Computed values

| compound | case | functional | remark | result |
|---|---|---|---|---|
| β-Si3N4(0001) with 6.0 OH and 6.0 NH per nm², carrying the product of O-H* + Ru(EtCp)(dmpd) → O-Ru(EtCp)* + Hdmpd | reaction Ru(EtCp)* + H2 → RuH* + EtCpH, 1.50 nm² cell, gas at 10 Pa | transition-state theory on HSE06-D3(BJ)//r2SCAN+rVV10 | not checked against measurements; a lower path may exist; a structure isn't fully relaxed; includes a rearrangement of the surface; the product can fall back, so it assumes a further step that takes 1 s; the reference surface relaxed to a lower form; the slab has a lower form; with estimated vibrations | base-10 logarithm of the per-site net rate in s⁻¹ at 150 °C, assuming no competing reactions -14.5; base-10 logarithm of the per-site net rate in s⁻¹ at 250 °C, assuming no competing reactions -14.0; base-10 logarithm of the per-site net rate in s⁻¹ at 350 °C, assuming no competing reactions -13.6; base-10 logarithm of the per-site net rate in s⁻¹ at 450 °C, assuming no competing reactions -13.4 |
| bare TiN(100) | reaction RuCpEt(CO)2 → RuC9H10O2* (in which its C bonds to the surface's N; RuCpEt(CO)2 = dicarbonyl(cyclopentadienyl)(ethyl)ruthenium), 1.16 nm² cell | r2SCAN+rVV10 | - | C-N distance of the bond formed in the reaction, in the product geometry 1.39 Å |
| hydroxylated rutile SnO2(110), with 4.7 terminal OH and 4.7 bridging OH per nm² | tricarbonyl(trimethylenemethane)ruthenium adsorbed on a full inhibitor layer of (dimethylamino)trimethylsilane (bound by SiMe3(NMe2) + H* → SiC3H9* + C2H7N; 2.3 per nm²), less one molecule per cell,, 1.29 nm² supercell, gas pressure 10 Pa | transition-state theory on HSE06-D3(BJ)//r2SCAN+rVV10 | not checked against measurements; sensitive to the slab's thickness; with estimated vibrations | log10 of the equilibrium fractional coverage by the intact molecule at 250 °C, ignoring reactions -7.2 |
| clean W(110) surface | reaction SiH3(NiPr2) → SiH2(NiPr2)* + H* (SiH3(NiPr2) = (diisopropylamino)silane) at a full inhibitor layer of aniline (bound by aniline → C6H6N* + ½ H2; 2.7 per nm²), less one molecule per cell,, slab cell with a surface area of 1.48 nm² | r2SCAN+rVV10 | - | q_Bader of the reacting Si atom at the transition state 1.57 e; q_Bader of the reacting H atom at the transition state -0.41 e |
| amorphous RuO2 film on Ru(0001) bearing 3.8 OH/nm² (model of the native oxide on Ru) | reaction C5H7O2* + H* → Hacac at a full inhibitor layer of acetylacetone (enol) (bound by Hacac + OH* → C5H7O2* + H2O; 2.5 per nm²), slab cell with a surface area of 1.57 nm² | transition-state theory on optB88-vdW//r2SCAN+rVV10 | r2SCAN+rVV10 missed its lab check on layers' densities and losses; its electronic state is in doubt; one patch of a glass that a learned potential made; other bonds change too | EA (Arrhenius) for volatile product desorption at 250 °C 1.03 eV; decadic logarithm of the rate constant for release of the gaseous product from the surface in s⁻¹ at 250 °C 9.7 |
| dried non-crystalline SiO2 featuring exposed, strained Si sites and free OH groups at an areal density of 1.4 nm⁻² | bis(cyclopentadienyl)ruthenium adsorbed, slab cell with a surface area of 1.45 nm² | transition-state theory on optB88-vdW//r2SCAN+rVV10 | not checked against measurements; one patch of a glass that a learned potential made; the slab has a lower form | activation energy of non-dissociative desorption at 250 °C (Arrhenius) 0.82 eV; 150 °C rate constant for desorption as the intact molecule, as log10(k/s⁻¹) 6.6; 250 °C rate constant for desorption as the intact molecule, as log10(k/s⁻¹) 8.4; 350 °C rate constant for desorption as the intact molecule, as log10(k/s⁻¹) 9.7; 450 °C rate constant for desorption as the intact molecule, as log10(k/s⁻¹) 10.6 |
| bare Cu(110) | tetrakis(dimethylamido)hafnium adsorbed on a full inhibitor layer of aniline (bound by aniline → C6H6N* + ½ H2; 3.7 per nm²), less one molecule per cell,, 1.08 nm² cell | transition-state theory on optB88-vdW//r2SCAN+rVV10 | not checked against measurements; with estimated vibrations | activation energy of non-dissociative desorption at 250 °C (Arrhenius) 1.46 eV; 150 °C rate constant for desorption as the intact molecule, as log10(k/s⁻¹) 4.9; 250 °C rate constant for desorption as the intact molecule, as log10(k/s⁻¹) 8.2; 350 °C rate constant for desorption as the intact molecule, as log10(k/s⁻¹) 10.5 |
| bare Ru(0001) | reaction C3H7O* + H2O → iPrOH + OH* at a full inhibitor layer of isopropanol (bound by iPrOH → C3H7O* + ½ H2; 3.8 per nm²), 1.57 nm² cell | r2SCAN+rVV10 | this method missed its lab check on layers' densities and losses; a structure isn't fully relaxed | reaction energy to the adsorbed products, relative to the separated reactants -0.31 eV; ΔE_rxn (separated reactants → separated products) 0.59 eV; desorption energy E_des of the gas-phase product 0.89 eV |